r2SCAN+rVV10 predicts that the etch step (*O)3Si(OH) + HF(g) → (*O)3SiF + H2O(g) (HF replacing OH) on α-cristobalite SiO2(101) with 4.9 single Si-OH groups per nm² (1.63 nm² cell) has a ZPE correction to the activation energy from the adsorbed state of -0.08 eV, a change in zero-point energy from the separated reactants to the transition state of 0.01 eV, a ΔZPE of adsorption before reaction of 0.09 eV and a change in zero-point energy from the separated reactants to the separated products of 0.02 eV.